Compound; Case; Functional; Remark; Hill-averaged bulk modulus [GPa]; Hill-averaged shear modulus [GPa]
Tb-doped monoclinic ZrO₂ (P21/c) with Tb on 12.5% of cation sites and charge-compensating vacancies on 3.12% of O sites; stress-free, Zr₂₈Tb₄O₆₂ SQS supercell, one configuration; r2SCAN+rVV10; not checked against measurements; 179; 84